Calculated properties

G₀W₀@r²SCAN predicts that KAg2SbS4 (space group I-42m) (on the r2SCAN+rVV10 structure) has a calculated VBM–CBM gap of 1.6 eV.